Simulation summary

| Formula | Symmetry | Theory | Lattice parameter a [Å] | c lattice constant [Å] | Volumetric mass density [g/cm3] | Average nearest-neighbor distance [Å] | d_min(Fe–first shell) [Å] | Maximum distance from Fe to its first-shell neighbors [Å] |
|---|---|---|---|---|---|---|---|---|
| Co7 Fe1 | P-6m2 | PBEsol | 4.910 | 3.997 | 9.320 | 2.448 | 2.454 | 2.455 |